First-principles data

| crystal | case | theory | remark | log10 of the gas-surface reaction rate per available site (s⁻¹) at a reactant partial pressure of 1 Torr and 100 °C | log10 of the gas-surface reaction rate per available site (s⁻¹) at a reactant partial pressure of 1 Torr and 200 °C | log10 of the gas-surface reaction rate per available site (s⁻¹) at a reactant partial pressure of 1 Torr and 300 °C | log10 of the gas-surface reaction rate per available site (s⁻¹) at a reactant partial pressure of 1 Torr and 400 °C | log_10 k(100 °C) for barrier crossing by the adsorbed reactant (k in s⁻¹) | log_10 k(200 °C) for barrier crossing by the adsorbed reactant (k in s⁻¹) |
|---|---|---|---|---|---|---|---|---|---|
| α-cristobalite SiO2(101) with 4.9 single silanols per nm² | reaction O-Si(OH)(OEt)2* + H2O → O-Si(OH)2(OEt)* + EtOH (co-reactant's ligand exchange; following O-H* + Si(OEt)4 → O-Si(OEt)3* + EtOH and then O-Si(OEt)3* + H2O → O-Si(OH)(OEt)2* + EtOH; the grafted Si is bonded to one O of the surface), 1.63 nm² cell | transition-state theory on rev-vdW-DF2//r²SCAN+rVV10 | r2SCAN+rVV10 missed its lab check on barriers; a higher saddle may lie on the way | -4.7 | -3.5 | -2.7 | -2.2 | -2.8 | 0.2 |